Computed values

1. MgAg4Al2 (R-3m), In substituting for Mg, 1 in 4: r²SCAN lattice parameter a 4.500 Å, cell parameter along the c axis 21.51 Å, average distance from the impurity site to the 14 nearest atoms 3.002 Å, atomic volume change ΔΩ/Ω_0 1.806 %
2. monoclinic Hg₃Cd₃S₂Te₄ (Pm), neutral cadmium vacancy (next to 4 Te), 24-atom simulation cell, with respect to the elemental phases: PBEsol (remark: doubtful) formation energy 1.84 eV
3. triclinic Sn₃Ti₂S₆Se₄ (P1̄), substitutional chlorine impurity at the sulfur site (next to 1 Ti), 1 out of 12: LDA density of states within about 0.4 eV of the Fermi energy 0.199 states/eV per atom
4. tetragonal Ti₂Hf₃N₅(001) (I4/mmm), 11.0-Å-thick slab: HISS theoretical E_g 0.00 eV
5. monoclinic Bi₂In₃Ca (C2/c): r²SCAN density of states within about 0.4 eV of the Fermi energy 0.364 states/eV per atom
6. tetragonal Sn₄IrPd₃La₂ (P4̄m2): rev-vdW-DF2 density of states within about 0.4 eV of the Fermi energy 0.573 states/eV per atom
7. tetragonal AlAu(001) (P4/nmm), 10.5-Å-thick slab: r²SCAN (remark: doubtful) work function φ 4.24 eV
8. tetragonal Al₂Co₂Ti (I4/mmm), substitutional tin impurity at the aluminum site, 1 out of 10: PET-OMat-S (machine-learned potential) ΔE_sub 0.93 eV
9. tetragonal AlGa₂InP₄ (P4̄2m), substitutional germanium impurity at the gallium site, 1 out of 8: PBEsol theoretical maximum gap around the Fermi energy 0.902 eV, theoretical E_gap (HOMO-LUMO) 0.000 eV
10. Ba2Pt2In (C2/c): PBEsol (remark: without LO-TO splitting) highest Γ-point phonon frequency 156 1/cm
11. ScAgP2O7 (C2), neutral Cu interstitial, 33-atom cell, from the pure elements: PBEsol formation energy 3.73 eV
12. tetragonal Al₂Ru₃Mo (P4/mmm), substitutional germanium impurity at the aluminum site, 1 out of 8: PBEsol density of states within about 0.4 eV of the Fermi energy 0.591 states/eV per atom
13. triclinic Sn₂Ni₃CuAu (P1), neutral antisite tin on the gold sublattice, 35-atom simulation cell, with respect to the elemental phases: r2SCAN+SOC (remark: doubtful: it includes the strain energy of another functional's geometry) formation energy -0.27 eV
14. monoclinic Zn₃CdS₃Se(010) (Cm), 9.8-Å-thick slab: r²SCAN specific surface energy 0.43 J/m²
15. hexagonal BeO (beryllium oxide) (P6₃/m), neutral interstitial hydrogen, cell size N_atoms = 36: mBEEF net spin magnetisation per cell 1 μB, largest on-site spin moment 0.392 μB
16. tetragonal Sn₂Pd₄Ca (I4/mcm): HISS density of states within about 0.4 eV of the Fermi energy 0.289 states/eV per atom
17. zircon-type yttrium orthovanadate, substitutional hydrogen impurity at the oxygen site, 1 out of 24: PBEsol net spin magnetisation per cell 0.926 μB, largest on-site spin moment 0.505 μB
18. tetragonal NiTiSrAs₂(100) (I4̄m2), 7.9-Å-thick slab: HSEsol (remark: doubtful: it includes the strain energy of another functional's geometry) specific surface energy 1.17 J/m²
19. monoclinic SrSbO₂Cl(010) (P2₁/m), 6.2-Å-thick slab: HSE06 electron affinity χ 1.45 eV
20. orthorhombic Ir₅V(100) (Cmmm), 5.7-Å-thick slab: HSE06 density of states within about 0.2 eV of the Fermi energy 0.870 states/eV per atom
21. orthorhombic Al₇GaAs₈ (Amm2), neutral aluminum vacancy (site 2 of 4), cell size N_atoms = 64: r²SCAN net spin magnetisation per cell 3 μB, largest on-site spin moment 0.325 μB
22. monoclinic VCsS₂ (C2/c): PBEsol (remark: without LO-TO splitting) highest Γ-point phonon frequency 464 1/cm
23. trigonal Al₃Cu₄PtCo₂ (P3m1), neutral cobalt vacancy (11-fold site), 30-atom simulation cell, with respect to the elemental phases: r²SCAN formation energy -0.15 eV
24. hexagonal Co₃Ru(112̄0) (P6̄m2), 7.7-Å-thick slab: r²SCAN theoretical E_g 0.00 eV